DFT results

Compound & Space group & System & observed & Functional & Result \\
\hline
tetragonal Cu$_4$FeS$_4$ & I-42m & - & - & HSE & density of states within about 0.4 eV of the Fermi level 0.250 states/eV per atom; spin polarisation near the Fermi level 75.12 %; largest spin moment on one atom 3.530 μB \\
tetragonal PdSr$_2$Ba$_2$ & P4/mmm & neutral Sr vacancy (10-fold site), cell size N$_{atoms}$ = 30 & - & r²SCAN & density of states within about 0.4 eV of the Fermi level 0.903 states/eV per atom \\
Mg2YPd4Zn & R-3m & neutral Y-on-Mg antisite, 32-atom cell & - & r²SCAN & density of states within about 0.4 eV of the Fermi level 0.406 states/eV per atom \\
Ni2ZrGe2 & I4/mmm & Si substituting for Ge, 1 in 10 & - & HSE & density of states within about 0.4 eV of the Fermi level 0.391 states/eV per atom \\
Y3Zn2Al3 & Cmcm & neutral Al-on-Y antisite (next to 5 Al, 6 Y and 4 Zn), 48-atom cell & - & mTASK & density of states within about 0.4 eV of the Fermi level 0.451 states/eV per atom \\
tetragonal ordered Ca$_4$Sb$_{2.5}$P$_{0.5}$ & I-4 & - & - & GGA-PBEsol & density of states within about 0.4 eV of the Fermi level 0.552 states/eV per atom \\
corundum-type divanadium trioxide & R-3c & - & ordered moment 1.2 μB (for V) & AM05 & density of states within about 0.4 eV of the Fermi level 0.824 states/eV per atom; spin polarisation near the Fermi level 48.45 %; largest spin moment on one atom 1.162 μB \\
Nb2Pd & P4/nmm & - & - & HSE12s & density of states within about 0.4 eV of the Fermi level 0.675 states/eV per atom \\
Ta5Si3 & Fmmm & Cr substituting for Si (9-fold site), 1 in 12 & - & mBEEF & density of states within about 0.4 eV of the Fermi level 0.412 states/eV per atom \\
tetragonal GaRu$_2$Hf$_3$ & P4/mmm & - & - & GGA-PBEsol & density of states within about 0.4 eV of the Fermi level 0.605 states/eV per atom; shear modulus (Hill average) 55.04 GPa; Young's modulus (Hill average) 149.1 GPa; elastic constant C11 259.4 GPa; elastic constant C12 126.1 GPa; elastic constant C13 150.2 GPa \\
Ba2La2SiGe3 & Cm & - & - & r²SCAN & density of states within about 0.4 eV of the Fermi level 0.649 states/eV per atom; energy of mixing from BaLaSi2 and BaLaGe2 in the Cmcm structure 3.714 meV/atom \\
orthorhombic Sn$_3$Nb$_{10}$Ta$_2$As & Pmmm & Ga dopant on a Sn site (next to 12 Nb), 1 in every 6 substituted & - & HSEsol & density of states within about 0.4 eV of the Fermi level 0.754 states/eV per atom \\